crystal; symmetry; system; method; strain-induced change in total energy [meV per atom]; average in-plane stress (σxx + σyy)/2 (tensile > 0) [GPa]
trigonal Ge6SiC; P3m1; -3.6% (0001) biaxial strain, out-of-plane dimension fixed; PET-OMat-S (machine-learned potential); 30.14; -7.050